- ordered Hf0.5Zr0.5O2 in Pmn21, uniaxially strained by +1.5% along [100]: DD-r2SCANH calculated band gap 5.35 eV
- ordered BeS0.5Se0.5 in I-42d: r2SCAN+D3(BJ) calculated band gap 3.28 eV
- Ti6Al2As in P-62m, with the lattice vectors of Ti6Ga2As: hybrid DFT (HSE06) calculated band gap 0.00 eV
- Ca3ZnAl3Sn2 in P-62m: r2SCAN+D3(BJ) calculated band gap 0.00 eV
- chalcopyrite AuInS2: hybrid DFT (HSE06) calculated band gap 0.38 eV
- beta-gallium oxide: DFT-PBEsol calculated band gap 2.21 eV [expt.: band gap 4.9 eV (direct)]
- ZrPt2SSe5 in P3m1: r2SCAN+D3(BJ) (remark: doubtful: the gap is so narrow that the bands may be crossed or inverted) calculated band gap 0.14 eV
- kesterite CZTS, (001) biaxial strain, ε = -1.2%: hybrid DFT (HSE06) calculated band gap 1.34 eV
- ZnIn3AsS4 in P1: PBEsol+D3 calculated band gap 1.25 eV
- LiHf2Ti in P4/mmm: HISS calculated band gap 0.00 eV
- InAl2GaBAs5 in Cm: DFT-PBEsol calculated band gap 0.49 eV
- TaMo in Cmme: MS-PBEl calculated band gap 0.00 eV
- Ag2S3 in Fdd2: hybrid DFT (HSE06) (remark: doubtful: it relaxed to a cell whose proportions differ from the given one's by over 8%) calculated band gap 2.20 eV
- Mg2AgGaSe4 in I-42m: DFT-PBEsol calculated band gap 1.33 eV
- B7P2As3Sb2 in R3m: CAM-B3LYP calculated band gap 3.79 eV
- B7N6Sb in R3m: GFN1-xTB (tight binding) calculated band gap 0.00 eV
- Li5AuCu4 in Cmmm: MS-B86bl calculated band gap 0.00 eV
- NbW2Mo in F-43m: PBEsol+DMFT calculated band gap 0.00 eV
- SrPdAuAg in I-4m2: HSE12s calculated band gap 0.00 eV
- ScBiO4 in C2/c, with the lattice vectors of YBiO4: AM05 calculated band gap 0.68 eV
- TiMoGeC3 in P3m1, with the lattice vectors of TiMoSiC3: MS-B86bl calculated band gap 0.00 eV
- YInS2 in R3m: hybrid DFT (HSE06) calculated band gap 1.58 eV
- Zr2Mo2CN in P2/m: hybrid DFT (HSE06) calculated band gap 0.00 eV
- CsErS2 in R-3m: LDA+U calculated band gap 1.40 eV
- NiCN2 (nickel carbodiimide) in R-3m, (0001) biaxial strain, ε = -4.5%: PBEsol0 calculated band gap 3.35 eV
- Ga2Al2N3As in Pm: DFT (r2SCAN) calculated band gap 0.00 eV
- SnHfNb2S8 in P2/m: BEEF-vdW calculated band gap 0.00 eV
- Ag2HfCl6 in R-3: DFT-PBEsol calculated band gap 2.85 eV
- Zr6Ta3Ir2Rh in Cmmm: DFT (LDA) calculated band gap 0.00 eV
- Hf4IrAu in P4/mmm, +3% strain along the [001] axis, no transverse cell relaxation: hybrid DFT (HSE06) calculated band gap 0.00 eV
- Na2LiBi in P63/mmc, with the lattice vectors of Na2LiSb: HSEsol calculated band gap 0.60 eV
- MgScIrPb in F-43m: DFT-PBEsol (remark: doubtful: the gap is so narrow that the bands may be crossed or inverted) calculated band gap 0.13 eV